Simulation summary

Compound	Symmetry	Method	Remark	Result
Li3SbO4	Pmn21, #31	MACE-MPA-0 (machine-learned potential)	-	Hill-averaged shear modulus G_H 31.21 GPa; E_Hill 79.90 GPa; Hill-averaged Poisson ratio 0.280; polycrystalline longitudinal sound velocity 5.360 km/s; transverse acoustic velocity v_T in polycrystalline form 2.963 km/s; Θ_D (elastic) 428.6 K
V2TaMoSi4	Pmm2, #25	SevenNet-l3i5 (machine-learned potential)	doubtful: it relaxed to a cell whose proportions differ from the given one's by over 8%	Hill-averaged shear modulus G_H 69.28 GPa; E_Hill 184.6 GPa
wurtzite CdO	P63mc, #186	DFT-PBE	-	Hill-averaged shear modulus G_H 18.83 GPa; E_Hill 52.90 GPa; ΔE relative to the B1 phase 5.04 meV/atom; Hill-averaged Poisson ratio 0.404; polycrystalline longitudinal sound velocity 4.338 km/s; transverse acoustic velocity v_T in polycrystalline form 1.738 km/s
ordered Ta0.5Nb0.5C	Pmma, #51	PET-OMat-S (machine-learned potential)	-	Hill-averaged shear modulus G_H 61.73 GPa; E_Hill 169.8 GPa; Hill-averaged Poisson ratio 0.376; polycrystalline longitudinal sound velocity 5.776 km/s; transverse acoustic velocity v_T in polycrystalline form 2.578 km/s; Θ_D (elastic) 365.4 K
fluorite-type HgF2	-	PET-OMAD-S (machine-learned potential)	-	Hill-averaged shear modulus G_H 6.97 GPa; E_Hill 20.46 GPa; stiffness matrix element C11 143.8 GPa; stiffness matrix element C12 85.24 GPa; stiffness matrix element C44 1.00 GPa; Hill-averaged Poisson ratio 0.468
YSc2Al2N5	Cm	PET-OMAD-S+D3(BJ) (machine-learned potential)	-	Hill-averaged shear modulus G_H 141.4 GPa; E_Hill 344.5 GPa; Hill-averaged Poisson ratio 0.218; polycrystalline longitudinal sound velocity 9.047 km/s; transverse acoustic velocity v_T in polycrystalline form 5.434 km/s; Θ_D (elastic) 817.3 K
YScSn	I4/mmm	PET-OMat-S (machine-learned potential)	-	Hill-averaged shear modulus G_H 36.71 GPa; E_Hill 91.75 GPa; stiffness matrix element C11 90.77 GPa; stiffness matrix element C12 45.29 GPa; stiffness matrix element C13 38.34 GPa; stiffness matrix element C33 128.1 GPa
Zn2GaAl3O8	Cm	MACE-MPA-0 (machine-learned potential)	-	Hill-averaged shear modulus G_H 67.53 GPa; E_Hill 180.2 GPa; Hill-averaged Poisson ratio 0.334; polycrystalline longitudinal sound velocity 7.612 km/s; transverse acoustic velocity v_T in polycrystalline form 3.798 km/s; Θ_D (elastic) 581.7 K